{"compound": "MoGeSi", "space_group": "I4mm", "method": "vdW-DF-C09", "electronic density of states near the Fermi level (within about 0.2 eV) [states/eV per atom]": 0.125}
{"compound": "cadmium oxide (CdO)", "space_group": "Fm-3m", "system": "(110) facet, slab thickness = 9.9 Å", "method": "r2SCAN meta-GGA", "electronic density of states near the Fermi level (within about 0.2 eV) [states/eV per atom]": 0.128}
{"compound": "RuAl2", "system": "(10-10) film, about 15 Å thick ({211} on the underlying cubic axes), with Si for the outermost Al", "method": "DFT (PBEsol)", "remark": "doubtful", "electronic density of states near the Fermi level (within about 0.2 eV) [states/eV per atom]": 0.609}
{"compound": "tantalum carbide (TaC)", "system": "slab cut parallel to the (001) plane, around 9 angstroms thick, outermost tantalum swapped out for hafnium", "method": "DFT (PBE)", "electronic density of states near the Fermi level (within about 0.2 eV) [states/eV per atom]": 0.251}
{"compound": "Au", "system": "slab cut parallel to the (110) plane, film thickness ~13 Å", "method": "DFT-LDA", "electronic density of states near the Fermi level (within about 0.2 eV) [states/eV per atom]": 0.292}
{"compound": "CoNiGeSi", "space_group": "P21/m", "system": "(001) surface, 5.9 Å film", "method": "DFT (PBE)", "electronic density of states near the Fermi level (within about 0.2 eV) [states/eV per atom]": 0.678}
{"compound": "AgAl3", "space_group": "P-6m2", "method": "DFT (PBE)", "electronic density of states near the Fermi level (within about 0.2 eV) [states/eV per atom]": 0.371}
{"compound": "yttrium boride (YB6)", "space_group": "Pm-3m", "system": "(111) facet, slab thickness = 9.5 Å", "method": "r2SCAN meta-GGA", "electronic density of states near the Fermi level (within about 0.2 eV) [states/eV per atom]": 0.074}